DFT results

At the rev-vdW-DF2 level, AuAg (Pmma) (remark: doubtful: it includes the strain energy of another functional's geometry) shows a formation enthalpy of -0.06 eV atom⁻¹. Experiment gives Ag0.5Au0.5 (alloy, Fm-3m) a formation enthalpy of -0.95 kcal/mol (solid solution).

According to WC, TlLaIn₂Cl₆ (R3) (remark: doubtful: it includes the strain energy of another functional's geometry) has a formation enthalpy of -1.45 eV atom⁻¹.

At the PET-MAD-S 1.6 (machine-learned potential) level, ZrGe₂ (P6₂22) shows a formation enthalpy of -0.53 eV atom⁻¹.

At the MS1 level, SrAg₂SbAs (P4/nmm) (remark: doubtful: it includes the strain energy of another functional's geometry) shows a formation enthalpy of -0.51 eV atom⁻¹.

According to HSE, Sc4GaN5 (Immm) (remark: doubtful: it includes the strain energy of another functional's geometry) has a formation enthalpy of -1.69 eV atom⁻¹.

According to r²SCAN, Cd2Si2SbAs3 (C2) has a formation enthalpy of -0.13 eV atom⁻¹.

At the N12 level, PbGe₄SeSTe₃ (Cm) (remark: doubtful: it includes the strain energy of another functional's geometry) shows a formation enthalpy of -0.14 eV atom⁻¹.

At the rev-vdW-DF2 level, SrCaZnP₂ (Cmc2₁) (remark: doubtful: it includes the strain energy of another functional's geometry) shows a formation enthalpy of -1.05 eV atom⁻¹.

According to r²SCAN, BeZnTe₂ (I4̄2d) has a formation enthalpy of -0.51 eV atom⁻¹.

At the r²SCAN+rVV10 level, a 2D form of Pt₃TiTeSe₇ (Cm) (1 layer thick) shows a formation enthalpy of -0.52 eV atom⁻¹.

At the r²SCAN level, YPtP (P6̄m2) shows a formation enthalpy of -1.53 eV atom⁻¹.

According to HSE, ZrTi₂GeO₈ (Cmm2) has a formation enthalpy of -2.86 eV atom⁻¹.

According to GGA-PBEsol, Ca₂LaYGa₄Si₃Ge (Cm) has a formation enthalpy of -0.60 eV atom⁻¹.

At the rSCAN level, ZrW₂O₈ (C2/m) (remark: doubtful: it includes the strain energy of another functional's geometry) shows a formation enthalpy of -2.65 eV atom⁻¹.

According to r²SCAN+SOC, In₃GaAlSb₅ (Imm2) (remark: doubtful: it includes the strain energy of another functional's geometry) has a formation enthalpy of -0.23 eV atom⁻¹.

At the MACE-MPA-0+D3(BJ) (machine-learned potential) level, Li₂H₈AsPC₂O₆ (P2₁) shows a formation enthalpy of -1.25 eV atom⁻¹.